gamma2′-AuCd by PBEsol with the coupling to phonons -> Sommerfeld coefficient 1.74 mJ/(mol K²)
monoclinic BaC (C2/m) by r2SCAN+rVV10 -> E$_{form}$ -0.1 eV/atom
rhombohedral MgGaI$_{3}$ (R$\bar{3}$) by optB86b-vdW -> volume 36 Å³/atom
hexagonal SrMg$_{5}$ (P6/mmm) by r2SCAN -> volume 28 Å³/atom